DFT results

Au10BaSb (Pmmm) by r²SCAN -> ρλ along the worst axis 25.2 ×10⁻¹⁶ Ω m²